Computed values

Crystal & Case & Functional & Electron affinity χ [eV] \\
\hline
ZnO & slab cut parallel to the (110) plane, roughly 10 angstroms thick & revPBE & 4.6 \\